Simulation summary

molybdenum (Im-3m), interstitial H at the 1/2⟨111⟩ edge dislocation, 1/2⟨111⟩(110) slip system, dislocation line along ⟨112⟩, one defect every 7.7 Å along the dislocation / DFT (PBEsol) / distance between H and its closest neighboring atom at the core 1.98 Å / q_Löwdin(H) at the dislocation core -0.14 e / distance r from the core center, most stable site 1.3 Å / excess Voronoi cell volume at its preferred segregation site in the solute-free core 5.2 %